Calculations on the first transition state in the aqueous oxidation of the Si-Si bond of SiF2-Si on an edge of a ten-atom cage cut from silicon and capped with H, as on a (100) face (a cluster model of silicon) by H2O2 with HF (3 further explicit waters, etchant at 1 mol/L, its parts already together, multistep oxidation; at this point: Si-O forms and H transfer) with ωB97M-V/SMD//B3LYP-D4 yield a Wiberg index of the scissile Si–Si bond to the leaving group of 0.90, a partial charge on the central Si from IAO population analysis of 1.18 e, an IAO-derived partial atomic charge on the Si being displaced of -0.04 e and a Wiberg bond index of the forming Si–O bond of 0.35.
With ωB97M-V/SMD//B3LYP-D4, we obtain for the first intermediate in the aqueous cleavage of the Si-Si bond of SiF3-SiH2SiH3 (a cluster model of silicon) by OH⁻ (3 further explicit waters, etchant at 1 mol/L, associative path; at this point: adduct) a Wiberg index of the scissile Si–Si bond to the leaving group of 0.89, a partial charge on the central Si from IAO population analysis of 1.66 e, an IAO-derived partial atomic charge on the Si being displaced of 0.10 e and a Si-O WBO (newly formed bond) of 0.44.
With ωB97M-V/SMD//B3LYP-D4, we obtain for the first transition state in the aqueous cleavage of the Si-Si bond of SiH3-SiH3 (a cluster model of silicon) by OH⁻ (no further explicit waters, etchant at 1 mol/L, associative path; at this point: Si-O forms) (remark: the vibrations don't confirm a saddle) a Wiberg index of the scissile Si–Si bond to the leaving group of 1.01, a partial charge on the central Si from IAO population analysis of 0.41 e, an IAO-derived partial atomic charge on the Si being displaced of 0.40 e and a Wiberg bond index of the forming Si–O bond of 0.07.